Simulation summary

Formula; System; Functional; Remark; Surface energy [J/m²]
C40 vanadium disilicide(0001) surface; 4.2 Å thick film; DFT (LDA); doubtful: it includes the strain energy of another functional's geometry; 2.47